Calculated properties

BrIOPa in #160 was studied in r²SCAN+rVV10, where its shortest Pa–O bond length equals 2.23 angstrom, its shortest O–Br bond length equals 3.09 angstrom and its shortest Pa–I bond length equals 3.26 angstrom.
hexagonal perovskite Ba₃Ir₂NiO₉ was studied in r²SCAN+U, where its shortest Ir–O bond length equals 1.94 angstrom, its shortest Ni–O bond length equals 2.07 angstrom and its shortest Ba–O bond length equals 2.88 angstrom.
Within DFT-r2SCAN, As₂Ni₄Zr in #136 is found to have a shortest Ni–As bond length of 2.34 angstrom and a shortest Zr–As bond length of 2.82 angstrom.
La₂O₉Si₃ in #176 was studied in DFT-r2SCAN, where its shortest Si–O bond length equals 1.61 angstrom and its shortest La–O bond length equals 2.39 angstrom.
Within DFT-r2SCAN, BaSr2GaO4F in I4/mcm is found to have a shortest Ga–O bond length of 1.86 angstrom, a shortest Sr–O bond length of 2.46 angstrom, a shortest Sr–F bond length of 2.57 angstrom and a shortest Ba–F bond length of 2.86 angstrom.
Within r²SCAN+rVV10, CdSe₂Zn in #122 is found to have a shortest Zn–Se bond length of 2.45 angstrom and a shortest Cd–Se bond length of 2.64 angstrom.
Within DFT-r2SCAN, alpha-AgGaO₂ is found to have a shortest Ga–O bond length of 1.99 angstrom and a shortest Ag–O bond length of 2.10 angstrom.
Within DFT-r2SCAN, half-Heusler MgNiBi in F-43m is found to have a shortest Mg–Ni bond length of 2.68 angstrom and a shortest Ni–Bi bond length of 2.68 angstrom.
Within r²SCAN+U, O₉Ti₅ in #1 is found to have a shortest Ti–O bond length of 1.82 angstrom.
Within r²SCAN+U, GaMoO₄ in #109 is found to have a shortest Mo–O bond length of 1.89 angstrom and a shortest Ga–O bond length of 1.96 angstrom.
Within r²SCAN+rVV10, BiF₅ in #87 is found to have a shortest Bi–F bond length of 1.97 angstrom.
CaPtSi₃ in #107 was studied in DFT-r2SCAN, where its shortest Pt–Si bond length equals 2.38 angstrom and its shortest Ca–Si bond length equals 3.15 angstrom.